DFT results

prereaction complex for the ligand exchange Ta(CH3)3Cl2(g) + SiH3N(CH3)2(g) → Ta(N(CH3)2)(CH3)3Cl(g) + SiH3Cl(g), singlet | ωB97X-D3(BJ) | r_Ta–Cl (bond cleaved in the reaction) 2.35 Å | MBO of the Ta–Cl bond that breaks in the reaction 1.10 | r_Si–N (bond cleaved in the reaction) 1.78 Å | MBO of the Si–N bond that breaks in the reaction 0.92 | distance between the Ta and N atoms that become bonded in the reaction 2.66 Å | MBO(Ta–N) for the bond formed during the reaction 0.22